InGaZnO4 (amorphous), O atom (bonded to 1 In and 2 Ga; 3.05 Å from the defect) at an O vacancy holding one H (charge -1; as H on metal; the missing O was bonded to 3 In and 1 Ga; nearest metals Ga at 2.0 Å, Ga at 2.2 Å, In at 2.3 Å, In at 2.3 Å and In at 2.9 Å); HSE06 on r2SCAN geometries (remark: such values missed their lab check; a learned potential made the glass; metals trap two of the electrons, and in HSE06 such forms are almost never as stable as charge +1; includes a lasting rearrangement of the glass); quadrupole coupling C_Q of ¹⁷O 3.69 MHz